Calculations on the recoil ejection of Cl from the surface of (2×1)-reconstructed Si$_{0.5}$Ge$_{0.5}$(100) surface with one H bonded to each dimer atom and 0.8 HCl per nm² added afterward (T = 0 K, cell area A = 1.22 nm², E$_{recoil}$ = 4.99 eV, outward and ⊥ surface, outermost Cl bound to 1 surface Si, single trajectory) with r2SCAN molecular dynamics yield a kinetic energy of the Cl along the normal (at 10.19 fs) of 4.10 eV, a kinetic energy of the Cl along the normal (at 22.48 fs) of 2.82 eV, a kinetic energy of the Cl along the normal (at 35.68 fs) of 1.88 eV, a kinetic energy of the Cl along the normal (at 53.28 fs) of 1.14 eV and a kinetic energy of the Cl along the normal (at 77.48 fs) of 0.75 eV. Calculations on the gas-phase reaction In(NH2) → In + NH2 with r2SCAN-D4//PBE0-D3(BJ) (remark: not checked against measurements; spin-orbit coupling is treated only roughly) yield a bond dissociation enthalpy at 298 K of 288.1 kJ/mol. Calculations on EtNH2 adsorbed on bare Co(0001) (associative (non-dissociative) adsorption at 1.19 nm⁻²) with rev-vdW-DF2 (remark: the same calculation in r2SCAN+rVV10 missed its lab check) yield an adsorption energy (negative if bound) of -1.11 eV. Calculations on gaseous MnMe(CO)4 (name: tetracarbonyl(methyl)manganese) with ωB97M-V//ωB97X-D3(BJ) (remark: not checked against measurements) yield a vertical ionization energy of 8.36 eV, a vertical electron affinity of 1.47 eV, an adiabatic electron affinity of 1.79 eV and an anion vertical detachment energy of 2.19 eV. With r2SCAN + T-matrix and Boltzmann transport, we obtain for a Sb dopant on a B site (SbB) in cubic AsB (charge state +1, 1 unpaired electron, free-carrier scattering neglected) (remark: this method missed its lab check on dopants that give free carriers; leaves out scattering by the defect's spin or reorientation) a threshold defect concentration (lowering the lattice thermal conductivity at 300 K by 10%) of 4.6e+17 cm⁻³ and a threshold defect concentration (lowering the lattice thermal conductivity at 300 K by 50%) of 4.7e+18 cm⁻³. Calculations on an isolated pair of neutral V and Rb atoms (lowest electronic state found, relative to the separate atoms) with scalar-relativistic r2SCAN (remark: not checked against measurements; r2SCAN's free V atom has a configuration that isn't the lowest in CCSD(T)) yield an interaction energy (2.6 Å apart) of -0.075 eV and an interaction energy (2.8 Å apart) of -0.350 eV. With r2SCAN+rVV10, we obtain for a free-standing (011) film of 8 cation layers cut from polar orthorhombic (Pca21) HfO2 (polar axis c, with 1 H2O taken up on each face and 1 × (H⁺ taken off on the positive face and H⁺ added on the negative face) per 37 Å² cell) (remark: not checked against measurements) a surface energy (mean of both faces, relative to the crystal and free H2O at 0 K) of 1.09 J/m², an energy relative to the bulk monoclinic (P21/c) phase and free H2O at 0 K of 361.4 meV per cation and an energy of the crystal that it was cut from relative to the bulk monoclinic (P21/c) phase of 44.8 meV per cation. Calculations on the etch step *TaO + *Cl → TaOCl(g) (the Ta is an adatom, and takes Cl from the terrace) on Ta(110) with 3.3 Cl per nm² on its terrace (1.23 nm² cell) with r2SCAN+rVV10 (remark: not checked against measurements) yield a reaction energy (to the adsorbed products, before desorption) of 0.31 eV and a reaction energy (to the adsorbed product in its lowest form found) of -0.11 eV.